Crystal & Case & Functional & Remark & Free energy of activation ΔG_act (25 °C, max. rise from reactants or any prior minimum) [kJ mol⁻¹] \\
\hline
reaction of the HF2⁻ anion with Zr(OH)2F–OZr(OH)3 (model compound for ZrO2) that cleaves the Zr–O linkage in water & 3 additional explicit waters, etchant concentration 1 mol L⁻¹, via initial coordination of the entering ligand to the metal, not the lowest route located & LC-ωPBE-D3(BJ)/SMD//B3LYP-D4 & this method missed its lab check; the metal has fewer neighbors than in many solids, so may react far more easily than its film; the metal may hold too few waters; ωB97M-V's barriers on metals are below measured ones; forms with a further bridge, which can be much lower, were left out & 59.6 \\